DFT results

When Zr₄Ti₄N₅ (space group P-4m2) is calculated with LDA (remark: doubtful: it includes the strain energy of another functional's geometry), the formation energy per atom is -1.7 eV per atom.
We ran AM05 on TaPO₅ (space group P4/nmm) (remark: doubtful: it includes the strain energy of another functional's geometry) and found that its formation energy per atom is -2.5 eV per atom.
When Ru₂PtNi (space group Cm) is calculated with MACE-MPA-0 (machine-learned potential), the formation energy per atom is 0.1 eV per atom.
We ran PET-MAD-S 1.6 (machine-learned potential) on Sn₄Ge₈Se₃STe₈ (space group P3m1) and found that its formation energy per atom is -0.2 eV per atom.
We ran SevenNet-0 (machine-learned potential) on ordered ZnTe₀.₂₅Se₀.₇₅ (space group P-43m) and found that its formation energy per atom is -0.7 eV per atom.
We ran PBEsol on Zr₃Si₃N₈ (space group R3) and found that its formation energy per atom is -1.2 eV per atom.
We ran MACE-MPA-0 (machine-learned potential) on L12 LaSn₃ and found that its formation energy per atom is -0.6 eV per atom. In the lab, it shows a formation enthalpy of -253 kJ/mol (AuCu3 type, 298 K, calorimetry).
When WSiC₂ (space group R3m) is calculated with PBE, the formation energy per atom is 0.3 eV per atom.
We ran PBE on a 2D slab of ordered HfSe₀.₇₅S₀.₂₅Te and found that its formation energy per atom is -1.1 eV per atom.
When TaSiC₂ (space group R3m) is calculated with r²SCAN (remark: doubtful: it includes the strain energy of another functional's geometry), the formation energy per atom is 0.0 eV per atom.
When HfZrCN (space group P4/mmm) is calculated with PBE, the formation energy per atom is -1.4 eV per atom.
We ran PBE+D3(BJ) on Se₂S₇ (space group P1) and found that its formation energy per atom is -0.1 eV per atom.
We ran LDA on Hf2S2TeSe (space group P-1) (remark: doubtful: it includes the strain energy of another functional's geometry) and found that its formation energy per atom is -1.4 eV per atom.
When Cu3Au-type PtNi₃ is calculated with PBEsol, the formation energy per atom is -0.1 eV per atom.
We ran PBE on Hf₂Ta₃C₅ (space group I4/mmm) and found that its formation energy per atom is -0.8 eV per atom.
When ScTaPb₃Ge (space group C2) is calculated with r²SCAN (remark: doubtful: it includes the strain energy of another functional's geometry), the formation energy per atom is 0.1 eV per atom.